Computed values

[SevenNet-0 (machine-learned potential)] cobalt monoboride in Pnma, no. 62, (100) facet, 10.3 Å thick: surface energy = 2.48 J m-2
[DFT (PBE)] NiFeSe2 in P-3m1, no. 164, (11-20) facet, 5.4 Å thick (remark: doubtful: it includes the strain energy of another functional's geometry): surface energy = 0.45 J m-2